Calculated properties

| Formula | Space group | Case | Theory | Remark | Result |
|---|---|---|---|---|---|
| α-Al₂O₃ | R3̄c, No. 167 | defect pair of a C atom occupying an Al lattice site and a Zn atom occupying an Al lattice site, most stable configuration of each charge state | DD-r2SCAN | not checked against measurements | lowest principal value of the force dipole tensor at defect charge q = 0 (positive when it dilates the crystal) 5.8 eV; second-largest principal component of the elastic dipole tensor for charge state 0 (positive if the defect expands the lattice) 8.5 eV; elastic dipole tensor, max. principal value (q = 0, > 0 for expansion) 16.2 eV |
| corundum-type Ga₂O₃ | - | La atom occupying a Ga lattice site, 1 x 10^20 uncharged defects per cm³, lanthanum relaxed away from the ideal site | HSE06 (partly with r2SCAN force constants) + T-matrix and Boltzmann transport | the same calculation in r2SCAN missed its lab check; the change in the bonds probably reaches beyond the atoms calculated | lattice thermal conductivity perpendicular to the c axis at 300 K 11.9 W m-1 K-1; lattice contribution to the thermal conductivity in the c direction at 300 K 12.5 W m-1 K-1 |
| oxygen interstitial (O_i) in the vicinity of the monolayer MoS₂/a-HfO₂ interface | - | 0.1 Å into the monolayer MoS2 from interface 1, bonded to 1 S at charge 0, bonded to 1 H + 1 Hf at charge -2 | HSE06+D3(BJ) | one site in one model | net spin moment of the cell at charge -1 1 μ_B; d_min of the O atom (bond to S, q = -1) 1.507 Å; IAO atomic charge of O for the defect in charge state -1 -0.86 e; largest local magnetic moment by Hirshfeld analysis, on Mo, charge state -1 0.45 μ_B |
| O vacancy near the interface of amorphous Al₂O₃ on one-layer MoS₂ | - | 6.2 Å into the amorphous Al2O3 from interface 1, total charge 0, reaction: the O vacancy + H2 → 2 H on its cations | r2SCAN+rVV10 + harmonic transition-state theory | one path at one site in one model; may include a change elsewhere in the stack; the H2 is bound to the site; more than one step, with one saddle converged; only H's modes are counted; no tunnelling; not checked against measurements | reverse-rate isotope ratio, H over D, at T = 125 °C 1.4; reverse-rate isotope ratio, H over D, at T = 400 °C 1.4 |
| the gas-phase abstraction Si(CH3)3(N(CH3)2) + Cl → Si(CH3)3(N(CH2)(CH3)) + HCl | - | - | PBE0-D3(BJ)//ωB97X-D3(BJ) | - | enthalpy of reaction at 298 K -58.3 kJ mol⁻¹ |
| first transition state in the aqueous cleavage of the Ge-O bond of Ge(SiH3)3-OH (a cluster model of SiGe) by OH⁻ | - | 3 further explicit waters, etchant at 1 mol/L, associative path; at this point: Ge-O forms and H transfer | ωB97M-V/SMD//B3LYP-D4 | - | Ge–O(leaving group) Wiberg bond index 0.65; q_IAO(central Ge) 0.33 e; q_IAO(leaving O) -0.92 e; Wiberg index of the developing Ge···O bond 0.10 |
| Ru(101̄0) with 1.1×10¹⁴ F/cm² on its terrace | - | etch step *Ru + *F → RuF(g) (the Ru is an adatom, and takes F from the terrace), lateral cell area of 0.92 nm² | r2SCAN+rVV10 | its electronic state is in doubt; r2SCAN+rVV10's magnetism here may be an artefact; the saddle may be that of another motion | ruthenium-fluorine distance in the transition-state geometry, for the bond that forms 3.07 Å; ruthenium-fluorine distance in the transition-state geometry, for the bond that breaks 3.54 Å; lower bound on the barrier's imaginary frequency along the reaction coordinate at the transition state 59 cm^-1 |
| C occupying one Si site near the interface between (112̄0)-oriented 4H-SiC and its SiO₂ overlayer | - | z = 2.0 Å into a-SiO₂ (z = 0 at interface 2), bonding neighbors: 1 C, 3 O | TASK | one site in one model; a metastable level in HSE06; includes a wider rearrangement of the stack; not converged with the cell's size; its depth differs with its charge; the same calculation in HSE06 missed its lab check | thermodynamic charge-state transition energy (-1/-2) measured from the valence band top of 4H-SiC 2.16 eV |
| gas-phase conversion of WCl₅F to WCl₄F₂ via protonolysis by HF with release of HCl | - | - | ωB97X-D3(BJ) | - | internuclear separation of the reacting W–Cl bond in the first reactant 2.26 Å; Mayer bond index for the W-Cl bond that reacts in the first reactant 1.24; W partial charge in the first reactant (Hirshfeld scheme) 0.63 e; length of the reacting H–F bond in the second reactant 0.93 Å; Mayer bond order of the reacting H-F bond in the second reactant 0.97 |
| hydroxylated monoclinic ZrO₂(1̄11), with 4.5 bridging OH per nm² | - | reaction O-H* + Zr(OMe)4 → O-Zr(OMe)3* + MeOH (first ligand exchange), periodic cell with a 1.33 nm² cross section | r2SCAN+rVV10 | includes a rearrangement of the surface | zero-point vibrational energy (ZPVE) correction to the adsorption energy prior to reaction 0.01 eV |
| amorphous Si₃N₄ with NH₂ and NH surface densities of 4.3 and 4.3 nm⁻² | - | etch step (*N)2(*NH)SiF + HF(g) + HF(g) → (*N)(*NH)SiF2 + *NH + HF(g) (HF breaking the Si-N back bond (to *N), with a second HF as the proton's relay), at the Si atom initially bonded to one F (1.61 Å) and three N (1.70, 1.78, 1.82 Å), 1.78 Å bond cleaved, 1.16 nm² surface cell | r2SCAN+rVV10 | this method missed its lab check on barriers; a higher saddle may lie on the way; its edge-sharing tetrahedra may be unusually reactive; one patch of a glass that a learned potential made; one site of one small amorphous model; the surface is metastable, as it has a lower form | ETS (relative to separated reactants) -0.23 eV; reverse activation energy relative to the adsorbed products 1.72 eV |
| monoclinic HfO2 | P21/c | Lu on Hf's site next to interstitial Cu, charge 0, atom: Lu with 7 O at 2.20 to 2.30 Å and 1 Cu at 2.70 Å, part of the defect | HSE06 ΔSCF on r2SCAN geometries | such values missed their lab check, which had only other elements | Lu 4d BE shift referenced to the lutetium-on-hafnium defect with charge -1 0.31 eV |
| adsorbed MoO₂Cl₂ reacting with adsorbed Si to give adsorbed MoO₂Cl plus adsorbed SiCl on the Si-terminated (110) surface of Mo₃Si precovered with 8.9 Si per nm² | - | simulation cell of 1.35 nm² in the surface plane | RPBE//rev-vdW-DF2 | the surface itself rearranges; the layer rearranges into a higher form than its reference, and a lower one may exist; a lower path, on which other bonds change too, may exist; further bonds break past the saddle | transition-state energy relative to that on the clean surface, both referenced to the gas phase 0.40 eV |
| fluorine outdiffusion at the iridium (111) surface | - | the most weakly bound atom of an adsorbed layer of 10.3 F atoms/nm² (6 per cell), with the others left on the surface, from its most stable site 2.15 to 4.3 Å deep to that on the surface | rev-vdW-DF2 | not checked against measurements; the saddle leads to a state with a displaced host atom; not the effective barrier, as the route passes a lower minimum that would trap the atom | energy of the saddle point relative to the starting site, without zero-point energy 0.02 eV |
| gaseous GeOBr2 | - | name: dibromooxogermanium | binary-encounter-Bethe (BEB) theory on Hartree-Fock orbitals with an ωB97M-V threshold | this method missed its lab check | maximum total electron-impact ionization cross section 11.3 Å² |
| Zn2SnO4 (P4122) with Si on 12.5% of the Sn sites (1.5×10²¹ cm⁻³) | - | periodic array of neutral dopants, at the undoped r2SCAN lattice, no spin-orbit coupling | HSE06 on r2SCAN geometries | not checked against measurements; other states lie between the host-like edges | theoretical HOMO–LUMO gap of the doped supercell over the sampled k-points 3.085 eV |
| one Cl guest atom on suspended monolayer graphene with a V2 vacancy in which the 4 rim carbons are replaced by O | - | - | RPBE-D3(0) on r2SCAN+rVV10 geometries | barely checked against measurements | adsorption energy at the most favorable site (isolated-atom reference, positive if exothermic) 1.65 eV; deepest-site binding energy relative to ½ Cl₂ (negative if favourable) -0.35 eV; deepest-site energy with respect to the adsorbed atom on the undefected layer -0.66 eV |
| adsorbed Re cluster of size n = 6 on Ta(110) | - | most stable isomer lying flat on the surface | r2SCAN+rVV10 | - | shortest intracluster Re–Re distance 2.52 Å; distance to the nearest surface Ta atom 2.47 Å; Q_Bader of the cluster -3.52 e; sum of the Hirshfeld spin moments of the cluster atoms 0.0 μ_B; E_adh, frozen free-cluster reference (positive = bound) 26.90 eV |
| 2H-WS₂ (P63/mmc) substitutionally doped with fluorine to 3.7×10²⁰ cm⁻³ (1% of the sulfur sites) | - | bulk layered, fixed cell of the undoped crystal (r2SCAN+rVV10), periodic neutral dopants, mirror-only m site, SOC excluded | LAK on r2SCAN+rVV10 geometries | not checked against measurements; another form is close in energy, and other methods may prefer it | undoped-host energy of the conduction valley 0.25 of the way from K toward H, measured from the CBM 0.164 eV; change on doping of the conduction-band valley energy at 0.25 from K to H relative to EC 0.006 eV |
| a-SiO₂ (4.1 OH/nm²) | - | band of the symmetric C-H stretch of CH3 bonded to C (mixed with the symmetric C-H stretch of CH2 bonded to C and O; one mode per cell) at the reacting site after the step O-H* + SiMe3(OEt) → O-SiMe2(OEt)* + CH4, lateral cell size 1.5 nm² | rev-vdW-DF2 | not checked against measurements; one small patch, and a learned potential made the glass; the product may have lower forms | out-of-plane IR intensity per cell 0.0 km/mol |
| bare TiO₂(110) in the rutile structure | - | ordered monolayer of the carboxylic acid C5H10O2 (R-COOH → RCOO* + H*, R = butyl, H* on a surface anion), molecules packed at 5.23 per nm², 2 to a cell | BEEF-vdW on rev-vdW-DF2 geometries | this kind of calculation missed its lab check; sensitive to the slab's thickness; such changes were mostly too negative; not every molecule is bonded to the surface; protons moved, so the layer isn't quite the equation's product | vacuum level shift ΔE_vac on coating, excluding band bending -1.96 eV |
| zinc-blende SiGe | - | defect pair of a B atom occupying a Si lattice site and F at an interstitial site, an ordered alloy, charge -1, spin 1/2, about C3v symmetry, nucleus: F with 1 B at 1.43 Å, part of the defect, 2.2 Å from the atom with the most spin | HSE06 | this charge is never the stable one; probably depends on the cell's size; in a test radical the isotropic part was over 25% off the all-electron value | isotropic ¹⁹F hyperfine coupling constant 422 MHz; anisotropic hf coupling A_aniso of ¹⁹F (A∥ = A_iso + 2A_aniso) 17.7 MHz |
| wurtzite ZnO | P6₃mc, No. 186 | defect pair of a Ga atom occupying a Zn lattice site and a Zn monovacancy, N↑ − N↓ equivalent to 1 μB at q = 0 and 0 μB at q = -1 | HISS | this method missed its lab check | charge-state transition level (0/-1) referenced to the VBM 1.33 eV; charge-state transition level (0/-1) under the CBM 2.13 eV |
| amorphous In-Zn oxide (In:Zn = 1:1) | - | O atom (bonded to 4 Zn; 3.52 Å from the defect) at an O vacancy (charge +2; the missing O was bonded to 1 In and 3 Zn; nearest metals In at 1.9 Å, Zn at 2.2 Å, Zn at 2.6 Å, Zn at 3.0 Å and Zn at 3.3 Å) | r²SCAN | not checked against measurements; a learned potential made the glass; includes a lasting rearrangement of the glass; without the cell's charged background, about 0.2 eV higher per unit of positive charge; with the core hole its sign may differ | O 1s binding energy shift in the initial-state approximation, relative to the O mean in the pristine film 0.09 eV; initial-state chemical shift of the O 1s XPS binding energy from the same atom's defect-free value 0.16 eV |
| amorphous In-Ga-Zn oxide (In:Ga:Zn = 1:2:1) | - | O atom (bonded to 1 In and 3 Zn at 1.96 to 2.08 Å), defect-free, quenched sample 5 | HSE06 on r2SCAN geometries | such values missed their lab check; a learned potential made the glass | ¹⁷O quadrupolar coupling constant C_Q -2.57 MHz |
| first intermediate (IM1) of the aqueous VO(OH)₂-OVO(OH)₂ + HCl reaction (V–O cleavage, V₂O₅ cluster model) | - | 3 further explicit waters, etchant at 1 mol/L, its parts already together, a path on which the metal first binds the new group; at this point: with the bond whole and a new group other than water on the metal | B3LYP-D4/C-PCM | - | distance between the central V and the leaving O 1.798 Å; new V–Cl bond length 2.230 Å; angle subtended at the central atom by the added group and the leaving group 110 degrees |
| the gas-phase dissociative ionization e⁻ + YCl2(NEt2) → YCl2⁺ + NEt2 + 2 e⁻ | - | - | ωB97M-V//ωB97X-D3(BJ) | not checked against measurements | thermodynamic threshold energy at 0 K 10.40 eV |
| homogeneous gas reaction WOF₄ + H₂S → W(OH)(SH)F₄ (addition route) | - | - | transition-state theory with Eckart tunneling on ωB97M-V//ωB97X-D3(BJ) | not checked against measurements; may be far slower at low pressure | log10(k∞/k_coll) at 100 °C -19.1; log10(k∞/k_coll) at 200 °C -16.0; log10(k∞/k_coll) at 300 °C -13.9; log10(k∞/k_coll) at 400 °C -12.4 |
| CH₃N(CH₂)CH₃* → CH₃N(CH)CH₃* + H* on Al/Cu-terminated θ-CuAl₂(101) | - | - | optB88-vdW//rev-vdW-DF2 | the same calculation in rev-vdW-DF2 missed its lab check | ETS − EIS, with the adsorbed reactant as initial state 1.14 eV |
| H₃O⁺-promoted hydrolysis of the Si–F bond of Si(OH)₃-F in aqueous acid | - | 4 added explicit waters, c(etchant) = 1 mol/L, along the associative path | DLPNO-CCSD(T)/CBS//B3LYP-D4 plus ωB97M-V/SMD solvation | this method missed its lab check; the change with temperature is unreliable; probably too high, as the hydronium must stay beside the bond | lg(k/s⁻¹) per bond from Eyring theory at 80 °C and c(etchant) = 1 mol/L -4.4; lg(k/s⁻¹) per bond from Eyring theory at 160 °C and c(etchant) = 1 mol/L -3.2 |
| amorphous multicomponent oxide with In, Ga and Zn cations in a mole ratio of 1:4:1 | - | O atom (neighbours Ga at 1.77 Å (which has 4 O), Zn at 1.89 Å (3 O), Zn at 1.97 Å (4 O); 2.94 Å from the defect) at an O vacancy (charge +2; the missing O was bonded to 3 Ga; nearest metals Ga at 2.3 Å, Ga at 2.3 Å, Ga at 2.9 Å, Zn at 3.0 Å and Ga at 3.0 Å) | r²SCAN | such values missed their lab check; a learned potential made the glass; includes a lasting rearrangement of the glass | ¹⁷O quadrupolar coupling constant C_Q 4.79 MHz; quadrupolar asymmetry 0.72 |
| MgZnO₂ in space group Pmc2₁ with 3.12% Mo substitution on the Zn sublattice, 6.6×10²⁰ cm⁻³ | - | ordered alloy, periodic array of neutral dopants, at the undoped r2SCAN lattice, site symmetry 1, no spin-orbit coupling | LAK on r2SCAN geometries | not checked against measurements; another form is close in energy, and other methods may prefer it | band velocity at EF normalised to the undoped value after correction for band folding by the dopant array 0.95; retained spectral weight (unfolded band, Fermi surface) 93 %; Mo-projected weight of the band at EF 4.0 %; projection of the pristine host band onto the atom the dopant replaces, at the Fermi surface 1.0 % |